Computed values

the gas-phase dissociation Si(allyl)Me3⁺ → SiMe3 + allyl⁺ was studied in ωB97M-V//ωB97X-D3(BJ) (remark: not checked against measurements), where its D(0 K) equals 3.18 eV.